Calculated properties

Crystal & System & Method & d(H–Ga) at the defect (64-atom host supercell, 1 k-point) [angstrom] & Total spin magnetic moment [Bohr magnetons] \\
\hline
gallium antimonide & vacancy–hydrogen complex (v$_{Sb}$–H$_{i}$), q = 0, point group Cs & r2SCAN & 1.571 & 0 \\